Compound, Case, Method, Remark, Result
"InGaZnO4 (amorphous, quench rate = 3 K/ps)", "O atom (bonded to 1 In and 2 Ga at 1.79 to 2.25 Å), defect-free, melt-quenched sample 3", HSE06 on r2SCAN geometries, such values missed their lab check; a learned potential made the glass, electric quadrupole coupling constant C_Q of the O-17 nucleus 5.19 MHz
amorphous In-Ga-Zn oxide (In:Ga:Zn = 1:1:4), "O atom (bonded to 3 In and 1 Zn; 3.21 Å from the defect) at an O vacancy (charge +2; the missing O was bonded to 1 In, 1 Ga and 1 Zn; nearest metals In at 2.2 Å, Zn at 2.3 Å, Ga at 2.8 Å, Zn at 3.1 Å and Zn at 3.4 Å)", DFT-r2SCAN, such values missed their lab check; a learned potential made the glass, electric quadrupole coupling constant C_Q of the O-17 nucleus 1.70 MHz; quadrupolar asymmetry parameter ηQ 0.77
amorphous ternary oxide containing indium and zinc in a mole ratio of 1 to 2, "O atom (bonded to 2 In and 2 Zn at 1.94 to 2.24 Å), defect-free, melt-quenched sample 1", HSE06 on r2SCAN geometries, such values missed their lab check; a learned potential made the glass, electric quadrupole coupling constant C_Q of the O-17 nucleus 1.44 MHz
amorphous ternary oxide containing indium and zinc in a mole ratio of 2 to 1, "O atom (bonded to 4 In; to 3 In without the defect; 2.63 Å from the defect) at an O vacancy holding two H (charge 0; as two H on metals; the missing O was bonded to 4 In; nearest metals In at 2.1 Å, In at 2.2 Å, In at 2.7 Å, In at 3.0 Å and In at 3.5 Å)", HSE06 on r2SCAN geometries, such values missed their lab check; a learned potential made the glass; the structure isn't a minimum in HSE06, electric quadrupole coupling constant C_Q of the O-17 nucleus 1.51 MHz